DFT results

DFT-r2SCAN predicts that a Si dangling bond (backed by three Si) near the interface of SiO2 on Si0.75Ge0.25(001) strained to Si (0.8 Å into the Si0.75Ge0.25 from interface 2) (remark: one site in one model; the same calculation in HSE06 failed its lab check on Si and SiC) has a trap energy E_T − E_V for the 0/-1 transition, with respect to the Si0.75Ge0.25 valence band of 0.44 eV.

DFT-HSE06 gives Si dangling-bond defect backed by Ge, O and Si, one each, near the interface of HfO2/SiO2 on Si0.75Ge0.25(001) strained to Si (depth 0.6 Å in Si0.75Ge0.25 from interface 1, upper Si0.75Ge0.25(001)/SiO2 interface) (remark: one site in one model; one charge is only metastable; this method failed its lab check on Si and SiC) a trap energy E_T − E_V for the 0/-1 transition, with respect to the Si0.75Ge0.25 valence band of 1.13 eV, a (0/-1) charge transition level below the CBM of Si0.75Ge0.25 of -0.22 eV, an ε(0/-1) − E_VBM, a-SiO2 of 5.35 eV, a CTL (0/-1) depth below the a-SiO2 CBM of 2.12 eV, an ε(0/-1) − E_VBM, a-HfO2 of 4.59 eV and a CTL (0/-1) depth below the a-HfO2 CBM of 0.97 eV.